Calculated properties

r2SCAN predicts that Ca2ScS3 in P-3m1 has a rigidity modulus of 52.4 GPa, an E of 127 GPa, a Poisson coefficient of 0.21, a mass per unit volume of 2.93 g/cm3, a K of 74.3 GPa and a universal anisotropy index A^U of 0.47. Experiment gives Sc2O3 (Ia-3) a refractive index of 1.88 (at 550 nm). Experiment gives Sc2O3 (phase not stated) a refractive index of 1.994 (at 589 nm, only one index listed). r2SCAN shifted to the HSE06 gap gives Gd2S3-type scandium oxide a RI at 589 nm (along a) of 2.18, a n (E ∥ b, λ = 589 nm) of 2.26 and a real part of the refractive index for E ∥ c at 589 nm of 2.20. r2SCAN+rVV10 predicts that La2MgCoSb in P4/mmm has an interband imaginary permittivity ε″ at 3 eV of 14 and an interband imaginary permittivity ε″ at 5 eV of 8.2. r2SCAN predicts that Rb2KIrO6 in Fm-3m has a volume of 17.3 A^3/atom. r2SCAN gives VNiB2 in Pnma a real permittivity ε′ at 633 nm of 0.13 and an imaginary part of the relative permittivity at 633 nm of 18. r2SCAN gives Ti6CO3N2 in C2/m a n(Ti 3d) per atom summed over filled states of 2.6, a mean energy of the filled titanium 3d states measured from the Fermi level of -3.62 eV, a n(C 2p) per atom summed over filled states of 3.4, a mean energy of the filled carbon 2p states measured from the Fermi level of -4.34 eV, a n(O 2p) per atom summed over filled states of 5.0 and a mean energy of the filled oxygen 2p states measured from the Fermi level of -6.92 eV. r2SCAN predicts that CaBi2O4 in Fdd2 has a m_e* of 0.58 mₑ. r2SCAN+rVV10 predicts that Ca2NiCu in R3m has a mean atoms-in-molecules (AIM) basin volume for Ca of 24.7 Å3, a mean atoms-in-molecules (AIM) basin volume for Ni of 27.2 Å3 and a mean atoms-in-molecules (AIM) basin volume for Cu of 24.4 Å3. r2SCAN gives SrNi2Ge2 in P4/nmm a 4d-projected local density of states at the Fermi level per eV per strontium atom of 0.40, a 3d-projected local density of states at the Fermi level per eV per nickel atom of 0.58, a 4s-projected local density of states at the Fermi level per eV per germanium atom of 0.034 and a 4p-projected local density of states at the Fermi level per eV per germanium atom of 0.42. r2SCAN gives spinel Yb2FeS4 an interband imaginary permittivity ε″ at 3 eV of 2.9 and an interband imaginary permittivity ε″ at 5 eV of 4.9. r2SCAN gives Y3Ni2RhIn3 in P-62m a L* of 76, a CIELAB a* (+ red, − green) of -2, a b* (CIELAB color) of -3 and a C* (CIELAB color) of 4. r2SCAN gives Pd4In3Al in P4/mmm a real permittivity ε′ at 633 nm of -4.1 and an imaginary part of the relative permittivity at 633 nm of 6.2. r2SCAN predicts that Mg8RuIr2 in Immm has a Bader partial charge averaged over Mg sites of 1.49 e, a Bader partial charge averaged over Ru sites of -4.14 e and a Bader partial charge averaged over Ir sites of -3.91 e. r2SCAN gives K10SrSn12 in I-43m a n(K 3p) per atom summed over filled states of 6.0, a K 3p-band center vs. VBM (occupied states) of -14.72 eV, a n(Sn 5s) per atom summed over filled states of 1.6, a Sn 5s-band center vs. VBM (occupied states) of -6.14 eV, a n(Sn 5p) per atom summed over filled states of 3.0 and a Sn 5p-band center vs. VBM (occupied states) of -1.12 eV. r2SCAN+rVV10 predicts that Rb2(N3)I in P4/mbm has an I NQCC (absolute value) of 37.2 MHz and a highest zero-field quadrupole resonance frequency of the I nuclei of 10.7 MHz. r2SCAN gives Er2Au in Pnma a compression modulus of 73 GPa.